Computed values

## pristine (0001) facet of β-phase Si3N4, surface N atom (bonded to 2 Si, and to C of the adsorbate; 0.2 Å below the adsorbate-free surface's top heavy atom; one of 3 alike) beside intact adsorbed W(CO)6, adsorbed at a surface density of 0.67 × 10¹⁴ per cm²
r2SCAN+rVV10 results
remark: the surface is metastable, as it has a lower form
minimum bond distance r_min(N–Si): 1.75 Å
largest bonded N–Si distance: 1.81 Å
nitrogen–carbon bond distance to the adsorbate: 1.40 Å